Computed values

According to PBEsol ΔSCF on r2SCAN+rVV10 geometries, a surface Si atom (bonded to 2 Ge, and to 2 O of the adsorbate; 1.2 Å below the adsorbate-free surface's top heavy atom) beside intact adsorbed RuO4 on Cl-terminated Si0.5Ge0.5(100)-(2×1) (one Cl per dimer atom) (surface coverage 0.82 nm⁻²) (remark: its lab check passed, but had no case like this; one random arrangement of the alloy; at best metastable, as a reacted form is lower; a bond of the surface opens) has an E_B(Si 2p3/2) (adsorbate-free surface E_vac = 0, calibrated to one experimental line) of 106.45 eV and a ΔBE(Si 2p3/2) vs. the substrate peak of 1.08 eV.